Calculated properties

| crystal | symmetry | experiment | method | result |
|---|---|---|---|---|
| yttrium scandium aluminium garnet | Ia-3d | band gap 6.0 eV (garnet, 298 K) | HSE06 | calculated band gap E<sub>g</sub> 6.11 eV |
| LiCuMnSe<sub>2</sub> | P3m1 | - | HSE06 | calculated E<sub>g</sub>^dir 2.21 eV |
| magnesium silicofluoride | R-3 | - | r2SCAN | cell volume per atom 11.2 A^3/atom |
| Sc<sub>2</sub>Zr<sub>4</sub>O<sub>8</sub>Se<sub>2</sub>S | P6<sub>3</sub>/mmc | - | r²SCAN+rVV10 | cell volume per atom 14.1 A^3/atom |
| WSb<sub>2</sub>Se<sub>5</sub> | P3 | - | r²SCAN+rVV10 | density 6.50 g/cc; ΔE vs. competing phases 50 meV per atom; cohesive energy 3.80 eV per atom |
| ordered Hf<sub>0.5</sub>Zr<sub>0.5</sub>O (11-24) surface | P-6 | - | r2SCAN | specific surface energy 1.76 J/m² |
| HfZr4C4 | Cm | - | r2SCAN | cell volume per atom 14.4 A^3/atom |
| ordered Sc<sub>0.75</sub>In<sub>0.25</sub>N | P4/nmm | - | r2SCAN | net spin moment 0.00 μ_B/atom |
| LaCu<sub>3</sub>AlTc<sub>3</sub>O<sub>12</sub> | P2/c | - | r²SCAN+U | E<sub>f</sub> -1.98 eV per atom |
| MnAs<sub>2</sub> | Pnnm | - | PBEsol | bulk modulus B 146 GPa |
| ScGeNbO<sub>6</sub> | Pbca | - | r2SCAN | E<sub>f</sub> -2.82 eV per atom |
| ZrNbMoS<sub>5</sub> | P1 | - | r²SCAN+rVV10 | cell volume per atom 18.7 A^3/atom |